| Formula | Space group | System | Theory | Remark | Result |
|---|---|---|---|---|---|
| BaZn2Pb3S6 | C2/m | - | MS0 | doubtful: it includes the strain energy of another functional's geometry | formation energy -0.71 eV per atom |
| ordered WGe<sub>0.5</sub>Si<sub>1.5</sub> | P4/mmm | - | PET-OMAD-S (machine-learned potential) | - | elastic constant C44 160.5 GPa; Poisson's ratio (Hill average) 0.192; longitudinal speed of sound in a polycrystal 6.337 km/s; transverse speed of sound in a polycrystal 3.912 km/s; elastic Debye temperature 536.1 K |
| Hf<sub>2</sub>TiSiC<sub>4</sub> | P3m1 | P = 2 GPa | r2SCAN | - | volume 13.7 Å³ per atom |
| Ir<sub>2</sub>AuZn<sub>4</sub> | Cmmm | - | BLYP | - | density of states within about 0.2 eV of the Fermi level 0.261 states/eV per atom |
| Cu2CdSiTe3S | Cm | - | r2SCAN | - | hole mass (harmonic mean over directions) 0.249 m_e; highest zone-centre vibration of the computed cell 431.8 cm⁻¹; energy of mixing from Cu2CdSiS4 and Cu2CdSiTe4 in the I-42m structure 28.41 meV/atom |
| Zn2SnSe4 | I-42m | - | PBEsol | - | bulk modulus 36 GPa |
| V<sub>2</sub>SiO<sub>5</sub> | I4<sub>1</sub>/amd | uniaxial [001] strain of -1.5% | HSE06 | - | calculated band gap 2.28 eV |
| GaPO2Se2 | P1 | - | r2SCAN+D3(BJ)-ATM | doubtful: it includes the strain energy of another functional's geometry | formation energy -1.22 eV per atom |
| YLuNb<sub>2</sub>O<sub>8</sub> | Cm | - | MACE-MPA-0 (machine-learned potential) | - | bulk modulus 129 GPa |
| Ca4PbTe5 | I4/mmm | - | r2SCAN | - | lowest optical phonon at the zone centre (negative if imaginary) 29.16 cm⁻¹; mean electronic relative permittivity 8.347; long-wavelength refractive index (mean over directions) 2.889 |
| Na<sub>2</sub>CaGeCl<sub>6</sub> | R3 | P = 1 GPa | r2SCAN | - | static dielectric constant 12.4 |
| Sb<sub>2</sub>SnSe<sub>5</sub> | P1 | (001) in-plane biaxial strain of -1.6% | rVV10 | - | lowest optical phonon at the zone centre (negative if imaginary) 34.53 cm⁻¹ |